First-principles data

bond scission of adsorbed CH<sub>2</sub>CHCHCH<sub>2</sub> that gives CH<sub>2</sub>CHCCH<sub>2</sub>* and H* on rhodium (211)
functional: r2SCAN+rVV10//rev-vdW-DF2
remark: not checked against measurements; the slab's lower magnetic state isn't used
reaction energy for separately adsorbed reactants and products: 0.45 eV

bond scission of adsorbed MoOCl<sub>2</sub> that gives MoOCl* and Cl* on molybdenum (321)
functional: optB88-vdW//rev-vdW-DF2
remark: this method puts whole depositions too far uphill
reaction energy for separately adsorbed reactants and products: -0.70 eV

the reaction CH3N(CH2)CH3* → CH3N(CH)CH3* + H* on Al/Ni-terminated NiAl(110)
functional: rev-vdW-DF2
remark: not checked against measurements
reaction energy for separately adsorbed reactants and products: 0.22 eV

a-SiO<sub>2</sub> with an OH site density of 4.1 sites/nm², reaction [C2H3O2]* + Ru(PhEt)(Et-chd) → [C2H3O2]Ru(PhEt)* + Et-chd (Ru(PhEt)(Et-chd) = (1-ethyl-1,4-cyclohexadiene)(ethylbenzene)ruthenium) at a full inhibitor layer of acetic acid (bound by AcOH + OH* → C2H3O2* + H2O; 3.4 per nm²), simulation cell cross-section 1.45 nm²
functional: optB88-vdW//r2SCAN+rVV10
remark: not checked against measurements; one patch of a glass that a learned potential made; the slab has a lower form
reaction energy from the separated reactants to the separated products: 1.93 eV

the reaction Ru(acac)2(CO)* → Ru(acac)(CO)* + acac* on Ru(10-11), acac: acetylacetonate
functional: rev-vdW-DF2
remark: this method puts whole depositions too far uphill
reaction energy for separately adsorbed reactants and products: -0.79 eV

Si<sub>2</sub>N<sub>2</sub>O in the amorphous state, reaction Si-O + H2 → Si-H + H-O of one molecule with one Si-O bond, single typical site: bond length 1.65 Å, Si under attack with 1 O and 3 N neighbors, departing O with 2 Si neighbors and a bond angle of 115°
functional: r2SCAN+rVV10
remark: this method missed its lab check on reaction energies; a learned potential made the glass; other bonds change too
energy of the product minus that of the free molecule plus the empty glass: 2.21 eV

cyclo[CCHCH(O)CHCHCH]* + O* → cyclo[CCCH(O)CHCHCH]* + OH* on Ir(211)
functional: rev-vdW-DF2
remark: not checked against measurements
reaction energy for separately adsorbed reactants and products: -0.10 eV

SiHBr* decomposition to SiH* + Br* on the Si termination of C49-TiSi<sub>2</sub>(021) in the a < c < b cell setting
functional: r2SCAN+rVV10//rev-vdW-DF2
remark: not checked against measurements
reaction energy for separately adsorbed reactants and products: -0.75 eV